With r2SCAN, we obtain for SmIr2B2 (Fddd) a ΔEf of -0.8 eV per atom.
Calculations on Bi2Ag4Sr (R-3m, rhombohedral) with r2SCAN yield a ΔEf of -0.2 eV per atom.
Calculations on Sn2NiMg2 (C2/m, monoclinic) with r2SCAN yield a ΔEf of -0.2 eV per atom.
With r2SCAN, we obtain for ZnNiGe (F-43m, cubic) a ΔEf of -0.2 eV per atom.
With r2SCAN, we obtain for GaPtIrMg (F-43m, cubic) a ΔEf of -0.6 eV per atom.
Calculations on ordered Ba0.8Sr0.2 (I4/m, tetragonal) with r2SCAN yield a ΔEf of 0.0 eV per atom.
With r2SCAN+rVV10, we obtain for NbLiK2S4 (P-1, triclinic) a ΔEf of -1.4 eV per atom.
With r2SCAN, we obtain for Al2EuCeO6 (Imm2, orthorhombic) a ΔEf of -3.5 eV per atom.
With r2SCAN, we obtain for RuRhPt2 (Cm) a ΔEf of 0.0 eV per atom.
Calculations on Mn5Li6SbO12 (C2, monoclinic) with r2SCAN+U yield a ΔEf of -2.1 eV per atom.
Calculations on TiCe4O4Se4 (C2/m, monoclinic) with r2SCAN yield a ΔEf of -2.9 eV per atom.
Calculations on Y3Pd2Zn9 (Immm) with r2SCAN yield a ΔEf of -0.5 eV per atom.